Calculated properties

Task: estimate the rev-vdW-DF2 result for a bilayer of H-MoSeTe (Te-Mo-Se from the bottom) on H-MoSeTe (Se-Mo-Te from the bottom) in AbA CbC stacking (stacking listed bottom to top, anions in uppercase) (remark: not checked against measurements; sensitive to the choice of valence shells).
Answer: relative stacking energy (AbA BaB set to zero) 50.29 meV per unit cell and interlayer distance between facing atomic planes 3.739 angstrom

Task: estimate the rev-vdW-DF2 result for a bilayer of H-WSTe (S-W-Te from the bottom) midway between AbA BaB and AbA CbC stacking (sites lettered from the bottom, anions in capitals) (remark: not checked against measurements; rough, as the gap is nearly or fully closed; sensitive to the choice of valence shells).
Answer: relative stacking energy (AbA BaB set to zero) 29.26 meV per unit cell and interlayer distance between facing atomic planes 3.377 angstrom

Task: estimate the rev-vdW-DF2 result for a bilayer of H-MoSTe (S-Mo-Te from the bottom) in AbA CbC stacking (stacking listed bottom to top, anions in uppercase) (remark: not checked against measurements; rough, as the gap is nearly or fully closed; sensitive to the choice of valence shells).
Answer: relative stacking energy (AbA BaB set to zero) 25.29 meV per unit cell and interlayer distance between facing atomic planes 3.288 angstrom